Computed values

formula  symmetry  case  method  maximum distance from Au to its first-shell neighbors [angstrom]  strain along the (001) plane normal [%]
Ni3AuSn2Sb  Cm  +1% biaxial strain in the (001) plane  r2SCAN  2.839  -0.907